CrFO4Y [C2/m, #12] by HSE06 with independent particles, at long wavelengths -> HSE06 independent-particle birefringence in the long-wavelength limit 0.113, n(0) (HSE06, IPA) 1.92
sodium lanthanum platinum oxide NaLaPt2O6 [R3, #146] by HSE06 with independent particles, at long wavelengths -> HSE06 independent-particle birefringence in the long-wavelength limit 0.133, n(0) (HSE06, IPA) 2.21
MnO4Se [Cmcm, #63] by HSE06 with independent particles, at long wavelengths -> HSE06 independent-particle birefringence in the long-wavelength limit 0.017, n(0) (HSE06, IPA) 1.74
Li3LuAt6 [C2] by HSE06 with independent particles, at long wavelengths -> HSE06 independent-particle birefringence in the long-wavelength limit 0.015, n(0) (HSE06, IPA) 2.19
molybdenum oxide MoO3 [Pc, #7] by HSE06 with independent particles, at long wavelengths -> HSE06 independent-particle birefringence in the long-wavelength limit 0.131, n(0) (HSE06, IPA) 2.29; vs experiment: MoO3 (Pnma): refractive index 2.3
OSZr [Pnma, #62] by HSE06 with independent particles, at long wavelengths -> HSE06 independent-particle birefringence in the long-wavelength limit 0.066, n(0) (HSE06, IPA) 2.67
Al4GeSiTe2 [P3m1, #156] by HSE06 with independent particles, at long wavelengths -> HSE06 independent-particle birefringence in the long-wavelength limit 0.133, n(0) (HSE06, IPA) 3.09
MnS2Sc2Se2 [Cm, #8] by HSE06 with independent particles, at long wavelengths -> HSE06 independent-particle birefringence in the long-wavelength limit 0.065, n(0) (HSE06, IPA) 2.63
bismuth titanium fluoride Bi8TiF6 [P4/nmm, #129] by HSE06 with independent particles, at long wavelengths -> HSE06 independent-particle birefringence in the long-wavelength limit 0.929, n(0) (HSE06, IPA) 3.39
LiBiS2 [I41/amd] by HSE06 with independent particles, at long wavelengths -> HSE06 independent-particle birefringence in the long-wavelength limit 0.991, n(0) (HSE06, IPA) 3.69